With r²SCAN+rVV10, we obtain for the (0001) surface of 1T-MoS2 (P-3m1) a work function of 5.3 eV. In the lab, MoS2 (phase not stated) shows a work function of 4.85 eV (effective work function of 2D material layer, surface not stated clean, KPFM).